formula & space group & case & theory & result & expt. \\
\hline
Ti3NbC4 & Cmmm & - & isotropic Eliashberg theory in r2SCAN & superconducting critical temperature Tc from the isotropic Eliashberg equations 0.9 K & - \\
Hf₂Pd & I4/mmm & spin-orbit: if heavy & Eliashberg theory (on r2SCAN's linear response, with PBEsol's spin-orbit correction) & superconducting critical temperature Tc from the isotropic Eliashberg equations 0.0 K; superconducting transition temperature from anisotropic Eliashberg theory in r2SCAN, including any correction for spin-orbit coupling 0.2 K; electron-phonon mass enhancement parameter λ 0.36; α²F-weighted log-average phonon energy from r2SCAN, including any correction for SOC 10.9 meV; r2SCAN electronic specific heat coefficient γ, including any spin-orbit correction 5.38 mJ/(mol K²); λ × mean-squared phonon energy from r2SCAN (SOC correction included, if any) 56 meV² & - \\
alpha-V₃S & - & - & isotropic Eliashberg theory in r2SCAN & superconducting critical temperature Tc from the isotropic Eliashberg equations 4.6 K & - \\
Ti2V2C3 & C2/m & - & isotropic Eliashberg theory in r2SCAN & superconducting critical temperature Tc from the isotropic Eliashberg equations 0.0 K & - \\
Ca₃Al₄Si₆ & P3̄m1 & - & isotropic Eliashberg theory in PBEsol & superconducting critical temperature Tc from the isotropic Eliashberg equations 0.0 K & - \\
BaPd2In3 & Cmcm & - & isotropic Eliashberg theory in PBEsol & superconducting critical temperature Tc from the isotropic Eliashberg equations 0.3 K & - \\
ZrGeSi & C2/c & - & isotropic Eliashberg theory in r2SCAN & superconducting critical temperature Tc from the isotropic Eliashberg equations 0.5 K & - \\
Ba₃Sn₂N₂ & P2₁/m & - & isotropic Eliashberg theory in PBEsol & superconducting critical temperature Tc from the isotropic Eliashberg equations 0.1 K & - \\
body-centered tetragonal indium & - & - & isotropic Eliashberg theory in r2SCAN & superconducting critical temperature Tc from the isotropic Eliashberg equations 4.2 K & superconducting temperature 3.37 K \\
Hf₂Zr₂N₃ & C2/m & - & isotropic Eliashberg theory in r2SCAN & superconducting critical temperature Tc from the isotropic Eliashberg equations 2.0 K & - \\
Li₃Cd₂In₃ & Immm & - & isotropic Eliashberg theory in r2SCAN & superconducting critical temperature Tc from the isotropic Eliashberg equations 0.7 K & - \\
Pb₂La₄ICl₂ & P3̄m1 & - & isotropic Eliashberg theory in r2SCAN & superconducting critical temperature Tc from the isotropic Eliashberg equations 0.0 K & - \\